Simulation summary

According to HSE06 hybrid DFT, CdNaAsO₄ (space group I4̄, #82) (on the lattice of NaZnAsO4) has a computed VBM–CBM gap of 4.28 eV.
According to DFT-LDA, C₁₆H₂₂Se₈ (space group P1̄, #2) (remark: doubtful: the gap is so narrow that the bands may be inverted) has an electron effective mass of 0.84 mₑ.